First-principles data

r2SCAN predicts that monoclinic TiNb4Al (P2_1/m, no. 11) has a wavelength (dip in reflectance) of 420 nm and a reflectance (dip in reflectance) of 50 %.
r2SCAN + spin-orbit coupling gives triclinic C7H11N3O2S (P-1, no. 2) a valence spin splitting of 0.00 meV, a valence spin splitting coefficient α of 0.00 eV Å, a conduction spin splitting of 0.00 meV and a conduction spin splitting coefficient α of 0.00 eV Å.